At the GGA-PBEsol level, monoclinic Cs3TlGa2O6 (space group C2/m, no. 12) shows an average volume per atom of 16 Å3/atom.

According to r²SCAN, an Ir dopant on a Mg site in pyrite-type magnesium peroxide (1 in 8) has a substitution energy of 6.7 eV.

At the HSE level, the tetragonal HfCu2Si2(100) surface (space group I4/mmm, no. 139) (5.5 Å film) (remark: doubtful) shows an electronic density of states near the Fermi level (within about 0.2 eV) of 0.178 states/eV per atom.

At the HSE level, the orthorhombic Sr2Au2Al(100) surface (space group Fdd2, no. 43) (8.1 Å film) (remark: doubtful: it includes the strain energy of another functional's geometry) shows a specific surface energy of 0.7 J m-2.

According to rev-vdW-DF2, a Pb dopant on an Ag site in tetragonal LaAu4Ag2 (space group I4/mmm, no. 139) (12.5% Pb) has an electronic density of states near the Fermi level (within about 0.4 eV) of 0.434 states/eV per atom.

According to r²SCAN, Ga substituting for Sn in a sheet of InSnTe (1 in 8) (remark: doubtful: the moment doesn't fit the electron count, so bands are partly filled on this k-mesh) has a calculated widest band gap in the vicinity of the Fermi level of 0.464 eV and a calculated gap between the highest occupied and lowest unoccupied levels of 0.000 eV.

According to MEAM (force field), the tetragonal MnCo5(101) surface (space group P4/mmm, no. 123) (11.9 Å film) has a specific surface energy of 1.9 J m-2.

At the r²SCAN level, monoclinic Co2Pt (space group C2/m, no. 12) shows a calculated electronic band gap of 0.0 eV.

At the SG4 level, hexagonal Cu5In (space group P-62m, no. 189) (remark: doubtful: it includes the strain energy of another functional's geometry) shows a heat of formation of 0.0 eV per atom.

At the r2SCAN+rVV10 level, a Re dopant on a Sr site in tausonite (strontium titanate) (1 in 8) (remark: doubtful: the cell's symmetry or starting geometry may have kept it from a lower structure) shows a total magnetization of the cell of 5 Bohr magnetons and a maximum site-projected spin moment of 4.087 Bohr magnetons.

According to r2SCAN+D3(BJ), a nanosheet of monoclinic ordered ZrSe0.5Te1.5 (space group Pm, no. 6) (1 layer) has a work function of 4.9 eV.

At the GGA-PBEsol level, the hexagonal Sc3FeGa3Sn2(10-10) surface (space group P-62m, no. 189) (12.0 Å film) shows a specific surface energy of 1.1 J m-2.